Simulation summary

| Formula | Space group | Case | Method | Remark | Result |
|---|---|---|---|---|---|
| metallic rhodium | Fm-3m, no. 225 | self-supporting film (orientation (111), thickness 1.76 nm), 8-atomic-layer slab, ordered O adsorption on the top side at 8 × 10¹⁴ atoms/cm², conduction along [10-1] at 300 K, site-projected within atomic spheres | DFT-r2SCAN | magnetic here, unlike the bulk, perhaps spuriously; functionals differ widely on its moments | G<sub>layer</sub>/G<sub>total</sub> (ballistic, layer 6 from the top) 11.4 %; G<sub>layer</sub>/G<sub>total</sub> (ballistic, layer 7 from the top) 13.3 %; G<sub>layer</sub>/G<sub>total</sub> (ballistic, layer 8 from the top) 13.8 % |
| tetragonal P42/nmc ZrO<sub>2</sub> with Si substituting 18.8% of the cations | - | no applied stress, one SQS realization with cell contents Zr<sub>26</sub>Si<sub>6</sub>O<sub>64</sub> | r2SCAN+rVV10 | the tetragonal cell is distorted, and is tetragonal only on average | average transverse effective charge Z*<sub>T</sub> of Si 3.95 e; average transverse effective charge Z*<sub>T</sub> of Zr 5.29 e; average transverse effective charge Z*<sub>T</sub> of O -2.52 e |